Simulation summary

When the (10-14) surface plane of trigonal Ti5N4 (#164) is calculated with r2SCAN, the surface energy σ is 1.81 J m⁻².
When monoclinic Ca3Ga2N4 (#15) is calculated with DD-RSH-CAM with spin-orbit coupling, the computed minimum direct energy gap less the fundamental gap with the dielectric-dependent range-separated hybrid DD-RSH-CAM is 0.00 eV.
We ran r2SCAN on the (211) surface plane of tetragonal ZrAu (#123) and found that its E_vac − EF is 3.83 eV.
When hexagonal Ba3(BO3)As (#194) is calculated with HSE06, the computed VBM–CBM gap is 2.25 eV.
When a neutral vacant N site (VN) in trigonal Sc2HfN3 (#164) is calculated with r2SCAN, the ΔM_tot per vacancy is 0.00 μB.
We ran r2SCAN on the (110) surface plane of tetragonal Nd3Si6N11 (#100) and found that its surface energy σ is 2.35 J m⁻².
When Ge3N4 (P31c) is calculated with HSE06, the computed minimum vertical gap between the valence and conduction bands is 3.91 eV and the computed band gap including spin-orbit coupling is 3.86 eV.
We ran HSE06 on monoclinic Sr5Sn2N6 (#15) and found that its computed VBM–CBM gap is 2.14 eV.
When monoclinic Rb3GeSe3 (#15) is calculated with r2SCAN+rVV10, the shear modulus μ is 12 GPa and the Young's modulus is 28 GPa.
When triclinic Zr4Nb3N8 (#2) (no spin) is calculated with r2SCAN, the volume per atom is 11.9 Å3/atom.
When rhombohedral AlSiSe (#166) is calculated with HSE06, the computed VBM–CBM gap is 1.92 eV.
When FePO4·H2O (C2/c) is calculated with r2SCAN+U, the computed VBM–CBM gap is 2.34 eV.
When tetragonal Sc2MoO6 (#136) is calculated with r2SCAN, the magnetization M is 0.00 μB/atom.
We ran r2SCAN+rVV10 on MgCl2·H2O (Pnma) and found that its bulk modulus B0 is 28 GPa.
When Mo11NiSi24 (P1) is calculated with r2SCAN, the shear modulus μ is 143 GPa and the Young's modulus is 350 GPa.
We ran r2SCAN on tetragonal ordered BeSn0.5Ge0.5P2 (#82) and found that its volume per atom is 18.7 Å3/atom.